First-principles data

## B diffusion along the Σ5 (310)[001] symmetric tilt grain boundary in bcc Mo
RPBE results
remark: the same calculation in r2SCAN missed its lab check
boron interstitial migration energy in the [001] direction: 2.03 eV
boron interstitial migration energy in the [1-30] direction: 2.03 eV

## B diffusion along the coincidence interface of Rh(111) with two sheets of graphene, 13:16 coincidence cell, 13.9° rotation, graphene strained -1.6% and -1.6%
RPBE+D4 results
remark: the same calculation in r2SCAN missed its lab check; an idealized interface; its electronic state is unsure; its dispersion energy is unsure
boron interstitial migration energy in the [-101] direction: 0.97 eV
boron interstitial migration energy in the [1-21] direction: 0.97 eV